Calculated properties

Task: estimate the r2SCAN-D4//ωB97X-D3(BJ) result for Co(PF3)2⁻ formation through loss of neutral PF3 in DEA to gaseous Co(PF3)3 (remark: not checked against measurements; the double hybrid and the other functionals disagree; a ground state's spin is unsure).
Answer: thermochemical threshold energy at 0 K 0.12 eV

Q: What does CCSD(T)//ωB97X-D3(BJ) give for the gas-phase dissociative ionization e⁻ + WHCl4 → WHCl3 + Cl⁺ + 2 e⁻ (remark: not checked against measurements)?
A: The thermochemical threshold energy at 0 K is 15.75 eV.